Simulation summary

formula & space group & case & functional & remark & result \\
\hline
niobium oxide Nb$_2$O$_5$ & Pmmn & +2.4% biaxial strain in the (001) plane, other dimensions held & PBE & doubtful & E$_{strained}$ − E$_{unstrained}$ 20.72 meV per atom \\
HgSnSeTe & R3m & - & PET-OMAD-S (machine-learned potential) & - & bulk modulus B$_0$ 55 GPa \\
ZnLiPS$_4$ & I$\bar{4}$ & at 1 GPa & r2SCAN & - & ε(0) 7 \\
manganese sulfide MnS$_2$ & - & isolated sheet & revPBE & not the ground state & magnetization M 0.9 Bohr magnetons per atom \\
SnSi$_2$O$_6$ & C222 & at 7.5 GPa & PBE0@PBE & - & calculated bandgap energy 5.9 eV \\
cobalt chloride CoCl$_2$ & - & isolated sheet, +4% uniaxial strain along a shortest lattice vector & HSE06 & - & magnetization M 1.0 Bohr magnetons per atom \\
strontium hafnium zirconium oxide Sr$_2$HfZrO$_6$ & P4/mcc & - & LAK & - & calculated bandgap energy 4.6 eV \\
Sc3InYN5 & R3m & - & SevenNet-0 (machine-learned potential) & without LO-TO splitting & highest phonon wavenumber at q = 0 (without LO–TO splitting) 604 cm^-1 \\